We ran RPBE on the exchange of a solute Rh atom with a neighboring Ag vacancy in Ag (Fm-3m) (jump vector (0, 0.5, 0.5) in fractional coordinates, jump length 2.9 Å) (remark: not checked against measurements) and found that its migration barrier is 0.99 eV.

We ran transition-state theory on r2SCAN+rVV10 on the reaction Hf(NMe2)4 → Hf(NMe2)3* + NMe2* (Hf(NMe2)4 = tetrakis(dimethylamido)hafnium) at a full inhibitor layer of butanethiol (bound by BuSH → C4H9S* + ½ H2; 5.4 per nm²) on bare (111) face of platinum (1.67 nm² supercell, gas pressure 10 Pa) (remark: not checked against measurements; a surface atom is drawn up, over an unknown barrier; from a constrained structure, not a true saddle; the final products' energy is unknown; with estimated vibrations) and found that its log10 of the net turnover frequency in s⁻¹ at 150 °C, neglecting competing reactions is -43.6, its log10 of the net turnover frequency in s⁻¹ at 250 °C, neglecting competing reactions is -36.7 and its log10 of the net turnover frequency in s⁻¹ at 350 °C, neglecting competing reactions is -31.9.

When TiNBr* dissociation into TiBr* and N* on the N/Ti-terminated TiN(100) surface is calculated with optB88-vdW//rev-vdW-DF2 (remark: the same calculation in rev-vdW-DF2 missed its lab check; the saddle has no imaginary mode on a rigid slab), the ETS − EIS, with the adsorbed reactant as initial state is 3.19 eV.

We ran r2SCAN+rVV10//rev-vdW-DF2 on an adlayer of N(CH3)2 on Mo(321) (1.11 nm² cell) and found that its ΔEf per adsorbate at θ = 6.3 nm⁻² (ref. CH4(g), NH3(g), H2(g)) is 1.08 eV.

We ran HSE06 on the N dopant at the O site of amorphous Ga-Zn-O with cation ratio Ga:Zn = 1:1 (O site with d(O–Ga) = 1.89 Å and d(O–Zn) = 1.94, 1.97, 2.05 Å in the defect-free cell) (remark: a learned potential made the glass; not checked against measurements, and a related check on crystals missed; a single hole may be bound too weakly; one site in one model) and found that its U_eff is -0.27 eV.

When Si in place of Al at the 180° domain wall on (11-20) in wurtzite AlN (the armchair inversion boundary, charge +1, one defect per 107 Å² of wall, wall moving held flat) is calculated with r2SCAN on r2SCAN+rVV10 geometries (remark: not checked against measurements; uncorrected for its images' field, which can attract the wall), the domain-wall step barrier through the defect, easier direction is 2.638 eV, the barrier to the wall stepping through the defect in the less favourable direction is 2.638 eV, the ΔE_barrier for the DW to pass the defect, overall, easier direction is 2.639 eV and the overall activation energy for the domain wall to cross the defect, harder direction is 2.639 eV.

We ran a collision-limit estimate on ωB97M-V//PBE0-D3(BJ) on the gas-phase reaction TiCl3(NEt2) → TiCl2(NEt2) + Cl (remark: not checked against measurements) and found that its log₁₀ of the upper-bound high-pressure-limit rate coefficient in s⁻¹ at 200 °C is -25.7, its log₁₀ of the upper-bound high-pressure-limit rate coefficient in s⁻¹ at 300 °C is -18.2 and its log₁₀ of the upper-bound high-pressure-limit rate coefficient in s⁻¹ at 400 °C is -13.0.

When HCN adsorbed on the Ru(0001) surface is calculated with r2SCAN+rVV10//rev-vdW-DF2 (remark: the same calculation in rev-vdW-DF2 missed its lab check on binding energies), the ΔG_ads (harmonic approximation, 200 °C, 10 Pa) is -1.08 eV, the ΔG_ads (harmonic approximation, 300 °C, 10 Pa) is -0.83 eV and the ΔG_ads (harmonic approximation, 400 °C, 10 Pa) is -0.58 eV.

When Fe incorporated on the In sublattice in cubic In2O3 (most stable configuration of each charge state) is calculated with HSE06 (remark: the supercell may bias an open shell's anisotropy; not checked against measurements), the ΔEf (q = +1, EF = E_VBM) at a hydrostatic volume change ΔV/V0 = -1.5% is -128 meV, the ΔEf (q = +1, EF = E_VBM) at a hydrostatic volume change ΔV/V0 = +1.5% is 118 meV, the formation energy relative to the unstrained crystal at -2% biaxial strain in the (001) plane, most stable orientation, defect charge +1, Fermi energy at the valence band edge is -159 meV, the formation energy relative to the unstrained crystal at +2% biaxial strain in the (001) plane, most stable orientation, defect charge +1, Fermi energy at the valence band edge is 161 meV, the formation enthalpy change of the defect in charge state +1 with uniaxial loading along [110] to -1% strain, preferred orientation, Fermi energy at the valence-band edge is -76 meV and the formation enthalpy change of the defect in charge state +1 with uniaxial loading along [110] to +1% strain, preferred orientation, Fermi energy at the valence-band edge is -22 meV.

When S substituting for Si at the coincidence interface of B20 CoSi(001) with two sheets of graphene (one solute atom per 0.77 nm², matched at 4:15 surface cells, rotated by 15°, graphene strained by 0.8% and -3%) is calculated with rev-vdW-DF2 (remark: the same calculation in r2SCAN missed its lab check; an idealized interface, with no sites tried inside the graphene; the interface was relaxed in a higher electronic state), the effect of solute on work of separation, per solute atom, Rice-Wang (positive = cohesion-enhancing, negative = embrittling), CoSi-side fracture surface carrying the solute is -0.01 eV.

We ran PBEsol on Pd ad-cluster of 4 atoms on Ta(110) (most stable cluster geometry obtained, surface reaction not included) (remark: the same calculation in r2SCAN+rVV10 missed its lab check) and found that its −E_form per atom of the adsorbed cluster, relative to isolated adatoms (positive = stable) is 0.07 eV, its reaction energy for cluster(N) → cluster(N−1) + isolated adatom, all adsorbed is 0.13 eV, its E_form per atom (vs. bulk metal) is -1.00 eV, its mean adsorption energy per atom relative to free atoms (positive = exothermic) is 5.44 eV and its splitting energy into 2-atom + 2-atom adsorbed clusters is 0.20 eV.

We ran ωB97M-V//ωB97X-D3(BJ) on gaseous Mo(NMe2)⁻ (anion of: (dimethylamido)molybdenum) and found that its ground-state multiplicity is 5.